Computed values

Q: What does r²SCAN+U+rVV10 shifted to the HSE06 gap give for MnFeCl<sub>6</sub> (No. 12)?
A: The calculated E<sub>onset</sub> − E<sub>g</sub> is 0.46 eV, the direct absorption onset at α = 10 μm⁻¹ is 2.29 eV, the direct-transition absorption coefficient α(589 nm) is 2.2 per μm and the ideal solar cell efficiency for a 0.5 μm thick absorber with direct absorption only is 16.9 %.

Q: What does r2SCAN give for Sr<sub>3</sub>Ni<sub>2</sub>Ir<sub>7</sub> (No. 166)?
A: The formation energy per atom is -0.2 eV atom⁻¹.

Task: estimate the r2SCAN result for LiPbYF<sub>6</sub> (No. 163).
Answer: energy separation between the two highest valence bands 0.41 eV

Q: What does r2SCAN give for MgTi<sub>3</sub>N (No. 221)?
A: The absorption cross section per unit volume of a small sphere in water from 400 to 700 nm is 15 μm²/μm³ and the absorption cross section per unit volume of a small sphere in water from 700 to 1350 nm is 5.0 μm²/μm³.